Calculated properties

When Ru4CuAl5 (P4/mmm) is calculated with GGA-PBEsol, the second-order elastic constant C33 is 320.9 GPa, the second-order elastic constant C44 is 117.7 GPa, the VRH Poisson's ratio is 0.273, the longitudinal sound velocity vl (polycrystalline) is 6.635 km s⁻¹, the transverse sound velocity vt of the polycrystalline aggregate is 3.708 km s⁻¹ and the Debye temperature ΘD from the average sound velocity is 520.8 K.
We ran SG4 on tetragonal cadmium mercury zinc selenide Cd2Hg2ZnSe5 (I-4m2, no. 119) and found that its second-order elastic constant C33 is 66.34 GPa, its second-order elastic constant C44 is 22.93 GPa and its VRH Poisson's ratio is 0.366.
We ran GGA-PBEsol on Rh2NiAl4 (R-3m) and found that its second-order elastic constant C33 is 254.8 GPa, its second-order elastic constant C44 is 74.26 GPa, its VRH Poisson's ratio is 0.292, its longitudinal sound velocity vl (polycrystalline) is 6.559 km s⁻¹, its transverse sound velocity vt of the polycrystalline aggregate is 3.557 km s⁻¹ and its Debye temperature ΘD from the average sound velocity is 489.2 K.
We ran PBEsol+D3(BJ) on tetragonal lithium cadmium gallium telluride LiCd2GaTe4 (I-42m, no. 121) and found that its second-order elastic constant C33 is 50.71 GPa, its second-order elastic constant C44 is 18.65 GPa, its ω_max(Γ) of the simulation cell is 354.2 cm⁻¹, its VRH Poisson's ratio is 0.352, its longitudinal sound velocity vl (polycrystalline) is 3.222 km s⁻¹ and its transverse sound velocity vt of the polycrystalline aggregate is 1.539 km s⁻¹.
We ran GGA-PBEsol on tetragonal copper germanide Cu8Ge (I4/mmm, no. 139) and found that its second-order elastic constant C33 is 197.2 GPa, its second-order elastic constant C44 is 75.84 GPa, its VRH Poisson's ratio is 0.364, its longitudinal sound velocity vl (polycrystalline) is 4.946 km s⁻¹, its transverse sound velocity vt of the polycrystalline aggregate is 2.284 km s⁻¹ and its Debye temperature ΘD from the average sound velocity is 337.4 K.
When monoclinic Ba-Pd-In compound Ba3Pd7In2 (C2/m, no. 12) is calculated with GGA-PBEsol (remark: doubtful: it relaxed to a cell whose proportions differ from the given one's by over 8%), the second-order elastic constant C33 is 152.9 GPa, the second-order elastic constant C44 is 28.21 GPa, the VRH Poisson's ratio is 0.329, the longitudinal sound velocity vl (polycrystalline) is 3.750 km s⁻¹, the transverse sound velocity vt of the polycrystalline aggregate is 1.891 km s⁻¹ and the Debye temperature ΘD from the average sound velocity is 228.6 K.
We ran GGA-PBEsol on tetragonal rhodium gallium oxide RhGaO4 (I41md, no. 109) and found that its second-order elastic constant C33 is 436.5 GPa, its second-order elastic constant C44 is 100.1 GPa, its VRH Poisson's ratio is 0.332, its longitudinal sound velocity vl (polycrystalline) is 7.278 km s⁻¹, its transverse sound velocity vt of the polycrystalline aggregate is 3.652 km s⁻¹ and its Debye temperature ΘD from the average sound velocity is 563.1 K.
When tetragonal Sr-Mg compound Sr4Mg3 (I4/mmm, no. 139) is calculated with LDA, the second-order elastic constant C33 is 26.62 GPa, the second-order elastic constant C44 is 16.47 GPa, the VRH Poisson's ratio is 0.262, the longitudinal sound velocity vl (polycrystalline) is 3.522 km s⁻¹, the transverse sound velocity vt of the polycrystalline aggregate is 1.999 km s⁻¹ and the Debye temperature ΘD from the average sound velocity is 200.2 K.
When rhombohedral cesium actinium sulfide CsAcS2 (R3m, no. 160) is calculated with GGA-PBEsol, the second-order elastic constant C33 is 58.90 GPa, the second-order elastic constant C44 is 12.58 GPa, the VRH Poisson's ratio is 0.294, the longitudinal sound velocity vl (polycrystalline) is 3.333 km s⁻¹, the transverse sound velocity vt of the polycrystalline aggregate is 1.801 km s⁻¹ and the Debye temperature ΘD from the average sound velocity is 185.1 K.
When tetragonal magnesium copper phosphide MgCu4P2 (P42/mnm, no. 136) is calculated with GGA-PBEsol, the second-order elastic constant C33 is 184.5 GPa, the second-order elastic constant C44 is 53.34 GPa, the VRH Poisson's ratio is 0.327, the longitudinal sound velocity vl (polycrystalline) is 5.584 km s⁻¹, the transverse sound velocity vt of the polycrystalline aggregate is 2.834 km s⁻¹ and the Debye temperature ΘD from the average sound velocity is 398.9 K.
When tetragonal Hf4SiP (P4/mcc, no. 124) is calculated with GGA-PBEsol, the second-order elastic constant C33 is 265.9 GPa, the second-order elastic constant C44 is 128.8 GPa, the VRH Poisson's ratio is 0.217, the longitudinal sound velocity vl (polycrystalline) is 4.957 km s⁻¹, the transverse sound velocity vt of the polycrystalline aggregate is 2.980 km s⁻¹ and the Debye temperature ΘD from the average sound velocity is 376.8 K.
When rhombohedral yttrium tantalum oxide Y6TaO12 (R-3, no. 148) is calculated with GGA-PBEsol, the second-order elastic constant C33 is 279.7 GPa, the second-order elastic constant C44 is 59.13 GPa and the VRH Poisson's ratio is 0.321.
We ran r²SCAN on V2In (I4/mmm) and found that its second-order elastic constant C33 is 216.3 GPa, its second-order elastic constant C44 is 111.1 GPa, its VRH Poisson's ratio is 0.241, its longitudinal sound velocity vl (polycrystalline) is 5.924 km s⁻¹, its transverse sound velocity vt of the polycrystalline aggregate is 3.458 km s⁻¹ and its Debye temperature ΘD from the average sound velocity is 454.5 K.
We ran GGA-PBEsol on hexagonal scandium zinc aluminum silicide Sc3ZnAl3Si2 (P-62m, no. 189) and found that its second-order elastic constant C33 is 168.3 GPa, its second-order elastic constant C44 is 79.14 GPa, its VRH Poisson's ratio is 0.237, its longitudinal sound velocity vl (polycrystalline) is 7.089 km s⁻¹, its transverse sound velocity vt of the polycrystalline aggregate is 4.160 km s⁻¹ and its Debye temperature ΘD from the average sound velocity is 535.8 K.
We ran GGA-PBEsol on tetragonal rubidium potassium technetium oxide Rb2KTcO4 (I-4, no. 82) and found that its second-order elastic constant C33 is 27.35 GPa, its second-order elastic constant C44 is 10.32 GPa, its VRH Poisson's ratio is 0.333, its longitudinal sound velocity vl (polycrystalline) is 3.462 km s⁻¹, its transverse sound velocity vt of the polycrystalline aggregate is 1.731 km s⁻¹ and its Debye temperature ΘD from the average sound velocity is 213.4 K.
We ran r²SCAN on hexagonal lanthanum manganese indium sulfide La3MnInS7 (P63, no. 173) (remark: not the ground state) and found that its second-order elastic constant C33 is 68.54 GPa, its second-order elastic constant C44 is 30.60 GPa, its maximum local spin moment is 4.410 μB, its VRH Poisson's ratio is 0.278, its longitudinal sound velocity vl (polycrystalline) is 4.422 km s⁻¹ and its transverse sound velocity vt of the polycrystalline aggregate is 2.454 km s⁻¹.
We ran GGA-PBEsol on RhNiCu4 (P4/mmm) and found that its second-order elastic constant C33 is 216.4 GPa, its second-order elastic constant C44 is 112.5 GPa, its VRH Poisson's ratio is 0.346, its longitudinal sound velocity vl (polycrystalline) is 5.327 km s⁻¹, its transverse sound velocity vt of the polycrystalline aggregate is 2.582 km s⁻¹ and its Debye temperature ΘD from the average sound velocity is 381.5 K.
We ran HSE on hexagonal magnesium copper phosphide MgCuP (P63/mmc, no. 194) and found that its second-order elastic constant C33 is 110.7 GPa, its second-order elastic constant C44 is 16.06 GPa and its VRH Poisson's ratio is 0.351.
We ran GGA-PBEsol on hexagonal Ba-Rh-In compound BaRh2In (P63/mmc, no. 194) and found that its second-order elastic constant C33 is 89.08 GPa, its second-order elastic constant C44 is 10.58 GPa, its VRH Poisson's ratio is 0.327, its longitudinal sound velocity vl (polycrystalline) is 3.699 km s⁻¹, its transverse sound velocity vt of the polycrystalline aggregate is 1.876 km s⁻¹ and its Debye temperature ΘD from the average sound velocity is 213.7 K.
When rhombohedral Rh-Al compound Rh3Al4 (R-3m, no. 166) is calculated with GGA-PBEsol, the second-order elastic constant C33 is 273.8 GPa, the second-order elastic constant C44 is 57.25 GPa, the VRH Poisson's ratio is 0.312, the longitudinal sound velocity vl (polycrystalline) is 6.286 km s⁻¹, the transverse sound velocity vt of the polycrystalline aggregate is 3.283 km s⁻¹ and the Debye temperature ΘD from the average sound velocity is 448.2 K.
When tetragonal Sc-Ni-Cu compound ScNi2Cu4 (I4/mmm, no. 139) is calculated with GGA-PBEsol, the second-order elastic constant C33 is 288.2 GPa, the second-order elastic constant C44 is 49.59 GPa, the VRH Poisson's ratio is 0.346, the longitudinal sound velocity vl (polycrystalline) is 5.397 km s⁻¹, the transverse sound velocity vt of the polycrystalline aggregate is 2.621 km s⁻¹ and the Debye temperature ΘD from the average sound velocity is 378.9 K.
We ran GGA-PBEsol on tetragonal Y-Nb-Ru compound Y3NbRu4 (P4/mmm, no. 123) and found that its second-order elastic constant C33 is 241.5 GPa, its second-order elastic constant C44 is 48.73 GPa, its VRH Poisson's ratio is 0.321, its longitudinal sound velocity vl (polycrystalline) is 5.114 km s⁻¹, its transverse sound velocity vt of the polycrystalline aggregate is 2.626 km s⁻¹ and its Debye temperature ΘD from the average sound velocity is 334.1 K.
When tetragonal Ru-Pt-Ga compound Ru2PtGa3 (P4/mmm, no. 123) is calculated with GGA-PBEsol, the second-order elastic constant C33 is 337.4 GPa, the second-order elastic constant C44 is 76.77 GPa, the VRH Poisson's ratio is 0.338, the longitudinal sound velocity vl (polycrystalline) is 5.116 km s⁻¹, the transverse sound velocity vt of the polycrystalline aggregate is 2.530 km s⁻¹ and the Debye temperature ΘD from the average sound velocity is 353.2 K.
We ran HSE on W4Mo3C7 (P-6m2) and found that its second-order elastic constant C33 is 1021 GPa, its second-order elastic constant C44 is 322.6 GPa and its VRH Poisson's ratio is 0.208.
When Sr4CaZn (P4/mmm) is calculated with r²SCAN, the second-order elastic constant C33 is 23.98 GPa, the second-order elastic constant C44 is 10.64 GPa, the VRH Poisson's ratio is 0.268, the longitudinal sound velocity vl (polycrystalline) is 3.101 km s⁻¹, the transverse sound velocity vt of the polycrystalline aggregate is 1.746 km s⁻¹ and the Debye temperature ΘD from the average sound velocity is 163.2 K.
When tetragonal La-Rh-In compound LaRh4In6 (I-42m, no. 121) is calculated with GGA-PBEsol, the second-order elastic constant C33 is 181.2 GPa, the second-order elastic constant C44 is 31.45 GPa, the VRH Poisson's ratio is 0.361, the longitudinal sound velocity vl (polycrystalline) is 4.152 km s⁻¹, the transverse sound velocity vt of the polycrystalline aggregate is 1.938 km s⁻¹ and the Debye temperature ΘD from the average sound velocity is 234.7 K.
When trigonal V2W4CN5 (P3m1, no. 156) is calculated with GGA-PBEsol, the second-order elastic constant C33 is 830.5 GPa, the second-order elastic constant C44 is 190.7 GPa and the VRH Poisson's ratio is 0.247.
We ran HSEsol on tetragonal zirconium titanium nitride Zr5Ti2N7 (I4/mmm, no. 139) and found that its second-order elastic constant C33 is 601.0 GPa, its second-order elastic constant C44 is 145.9 GPa and its VRH Poisson's ratio is 0.240.
When tetragonal La-Ga compound La9Ga4 (I4/m, no. 87) is calculated with GGA-PBEsol, the second-order elastic constant C33 is 44.85 GPa, the second-order elastic constant C44 is 24.56 GPa, the VRH Poisson's ratio is 0.328, the longitudinal sound velocity vl (polycrystalline) is 3.090 km s⁻¹, the transverse sound velocity vt of the polycrystalline aggregate is 1.565 km s⁻¹ and the Debye temperature ΘD from the average sound velocity is 170.2 K.
We ran GGA-PBEsol on rhombohedral indium chromium aluminum oxide In2CrAlO6 (R3, no. 146) and found that its second-order elastic constant C33 is 227.5 GPa, its second-order elastic constant C44 is 95.67 GPa, its maximum local spin moment is 2.772 μB, its E_MAE (easy axis > 0) is 0.002 meV/atom, its uniaxial magnetocrystalline anisotropy constant Ku (positive for easy axis) is 0.030 MJ/m³ and its orbital moment of the most magnetic element is -0.035 μB.
When hexagonal Sr-Ti-Sn compound SrTiSn3 (P63/mmc, no. 194) is calculated with GGA-PBEsol, the second-order elastic constant C33 is 91.81 GPa, the second-order elastic constant C44 is 29.64 GPa, the VRH Poisson's ratio is 0.306, the longitudinal sound velocity vl (polycrystalline) is 3.945 km s⁻¹, the transverse sound velocity vt of the polycrystalline aggregate is 2.087 km s⁻¹ and the Debye temperature ΘD from the average sound velocity is 235.5 K.
When trigonal Ca2Au2AsSb (P3m1, no. 156) is calculated with GGA-PBEsol, the second-order elastic constant C33 is 46.47 GPa, the second-order elastic constant C44 is 32.43 GPa, the VRH Poisson's ratio is 0.277, the longitudinal sound velocity vl (polycrystalline) is 3.461 km s⁻¹, the transverse sound velocity vt of the polycrystalline aggregate is 1.924 km s⁻¹ and the Debye temperature ΘD from the average sound velocity is 225.1 K.